Calculated properties

a-SiN:H with 20 at.% H (Si44N62H26 model), one CH4 molecule, permeation bottleneck of one glass cell, within a ring comprising 6 silicon and 6 nitrogen atoms, nearest atom of the undisturbed matrix 1.77 Å from the centre, shortest contact 1.62 Å, H to H | r2SCAN on r2SCAN+rVV10 geometries (remark: not checked against measurements; the glass is a bond-switching model) | barrier to permeation (highest point of the easiest path through the glass, relative to the free gas): 4.12 eV | barrier to diffusion (highest point of the easiest path through the glass, relative to the lowest site): 3.40 eV